[r2SCAN+rVV10] SiH2Cl2 on clean Ta-terminated θ-TaN(0001), associative (non-dissociative) adsorption at 1.12 nm⁻² (remark: the surface is metastable, as it has a lower form; at best metastable, as a reacted form is lower in r2SCAN+rVV10): minimum Si-Ta distance between adsorbate Si and surface Ta = 2.53 Å, minimum Cl-Ta distance between adsorbate Cl and surface Ta = 2.54 Å, minimum H-Ta distance between adsorbate H and surface Ta = 1.88 Å, largest-magnitude change in Si-Cl bond length on adsorption (signed) = 0.240 Å, largest-magnitude change in Si-H bond length on adsorption (signed) = 0.229 Å
[HSE06 ΔSCF on r2SCAN geometries] amorphous form of InGaZnO4, Zn atom (neighbours O at 1.86, 2.01, 2.03 and 2.12 Å; nearest metal Ga at 2.77 Å), quenched structure 1, no defects (remark: not checked against measurements; a learned potential made the glass): Zn 2p core-level binding energy shift relative to the Zn average in the defect-free film = 0.63 eV
[transition-state theory on rev-vdW-DF2//r2SCAN+rVV10 (no better than guessing on published processes)] pair of bare W(110) and, as its reference, amorphous SiO2 with 4.1 OH/nm², initial uptake of HfCl4 after the inhibitor 1-hexyne (100 Pa; a layer with a one-molecule gap in each cell wherever it stays), at 10 Pa precursor (remark: this method missed its lab check on sticking probabilities; first steps on ideal surfaces, not a film's selectivity; one patch of a glass that a learned potential made; the slab has a lower form; this approach missed its lab check on selectivity; uptake on W(110) is rough): decadic logarithm of the uptake rate ratio r(W(110))/r(SiO2) at 150 °C = -18.8
[DD-PBE0 on HSE06 geometries] 4H-silicon carbide, Mn(Si), 4H polytype, charge 0, spin 3/2, on the hexagonal site of Si, about C3v symmetry, nucleus: C with 3 Si at 1.87 to 1.89 Å and 1 Mn at 1.97 Å, 1.97 Å from the atom with the most spin, mean of 3 alike (remark: may be spin-contaminated): carbon-13 contact hyperfine coupling = -16.7 MHz, axial component b of the carbon-13 hyperfine tensor (A∥ = a + 2b) = -3.25 MHz, net unpaired spin inside the atomic Voronoi polyhedron = -0.113 electrons